First-principles data

Q: What does GGA-PBEsol give for MnPtSi2 in P21 (no spin)?
A: The lattice parameter along the a axis is 4.566 Å, the b-axis length is 4.543 Å, the lattice constant c is 4.976 Å, the crystallographic density D$_{x}$ is 9.853 g/cm3 and the average nearest-neighbor distance is 2.331 Å.

Task: estimate the PET-OMAD-S (machine-learned potential) result for Rb$_{3}$VTe$_{4}$ in I$\bar{4}$3m.
Answer: formation energy per atom -0.66 eV per atom

Q: What does r2SCAN meta-GGA give for ordered Sn$_{0.5}$Ge$_{0.5}$S$_{2}$ in P$\bar{4}$2c?
A: The cell volume per atom is 25.4 Å^3/atom.

Task: estimate the SCAN result for InHgGaF$_{6}$ in P312.
Answer: calculated smallest direct gap 1.799 eV

Task: estimate the GGA-PBEsol result for Mg$_{7}$MnO$_{8}$ in P4/mmm (+1% uniaxial strain parallel to [110]).
Answer: largest atomic spin magnetic moment 4.372 μB, strain energy per atom 0.761 meV atom⁻¹ and σ$_{uniaxial}$ (tensile > 0) 2.798 GPa

Q: What does DFT-LDA give for In$_{4}$Al$_{2}$N$_{3}$Sb$_{3}$ in P3m1 (under an applied pressure of 1 GPa)?
A: The D(E) averaged from about 0.4 eV below to about 0.4 eV above E$_{F}$ is 0.358 states/eV per atom.

Q: What does r2SCAN meta-GGA give for W2Si3C5 in Imm2 (-1.5% uniaxial strain along [010])?
A: The D(E) averaged from about 0.2 eV below to about 0.2 eV above E$_{F}$ is 0.371 states/eV per atom, the strain energy per atom is 2.481 meV atom⁻¹ and the σ$_{uniaxial}$ (tensile > 0) is -4.607 GPa.

Q: What does PET-OMat-S (machine-learned potential) give for Ta$_{2}$FeIr$_{3}$ in Cmmm?
A: The wavenumber of the lowest-lying optical phonon at the Brillouin zone centre (negative if imaginary) is 64.92 cm-1.

Q: What does GGA-PBEsol give for Co$_{8}$TiMn$_{3}$Ga$_{4}$ in Pm$\bar{3}$m?
A: The second-order elastic constant C$_{44}$ is 151.4 GPa, the largest atomic spin magnetic moment is 2.771 μB, the Poisson's ratio (Hill) is 0.320, the polycrystalline longitudinal elastic wave velocity v$_{l}$ is 6.142 km/s, the transverse acoustic velocity v$_{T}$ in polycrystalline form is 3.163 km/s and the elastic Debye temperature θ$_{D}$ is 469.0 K.

Q: What does AM05 give for TaMoCN in R-3m (remark: doubtful: it includes the strain energy of another functional's geometry)?
A: The formation energy per atom is -0.58 eV per atom.

Q: What does MACE-MPA-0 (machine-learned potential) give for Fe$_{2}$AgGa$_{3}$ in P4/mmm (remark: doubtful: it relaxed to a cell whose proportions differ from the given one's by over 8%)?
A: The wavenumber of the lowest-lying optical phonon at the Brillouin zone centre (negative if imaginary) is 49.74 cm-1.

Q: What does BEEF-vdW give for Cr$_{2}$TiNbN$_{4}$ in P2/m (FM configuration)?
A: The magnetic moment per atom is 0.44 μ_B/atom.